According to r2SCAN meta-GGA, the (As_Si–Be_Si) defect complex in 4H-silicon carbide [P6₃mc, #186] (4H structure, charge state -1, at the silicon site coordinated by 4 carbon atoms at 1.89 to 1.90 Å) (remark: such values missed their lab check) has an initial-state C 1s binding-energy shift from the perfect crystal (one atom 1.1 Å from the defect's centre) of -0.42 eV, an initial-state C 1s binding-energy shift from the perfect crystal (mean over 2 atoms 2.4 Å from the defect's centre) of -1.34 eV, an initial-state C 1s binding-energy shift from the perfect crystal (mean over 2 atoms 2.5 Å from the defect's centre) of 0.43 eV, an initial-state Si 2p binding-energy shift from the perfect crystal (one atom 2.6 Å from the defect's centre) of -0.47 eV, an initial-state C 1s binding-energy shift from the perfect crystal (one atom 3.2 Å from the defect's centre) of -1.39 eV and an initial-state C 1s binding-energy shift from the perfect crystal (one atom 3.3 Å from the defect's centre) of 0.44 eV.